We ran transition-state theory on PBEsol on a single adatom of Cu on Al(111) with one quarter of its top-layer sites taken by In (remark: not checked against measurements; the adatom is metastable, as it's lower once it enters or rearranges the surface; the added element's arrangement is assumed; the prefactor is assumed, and may be tenfold off) and found that its atomic exchange rate per path, adatom with surface atom, at 25 °C is 3.7e+06 s⁻¹, its atomic exchange rate per path, adatom with surface atom, at 100 °C is 8.3e+07 s⁻¹, its atomic exchange rate per path, adatom with surface atom, at 250 °C is 3.1e+09 s⁻¹ and its atomic exchange rate per path, adatom with surface atom, at 400 °C is 2.5e+10 s⁻¹.